Simulation summary

- W2P3 (space group C2/m), S substituting for P (site 1 of 3), 1 in 18: HSE06 hybrid DFT substitution energy -0.2 eV
- In2TeS4 (space group I4/m), neutral Te vacancy, 28-atom cell, from the pure elements: HSE06 hybrid DFT (remark: doubtful: it includes the strain energy of another functional's geometry) formation energy 2.7 eV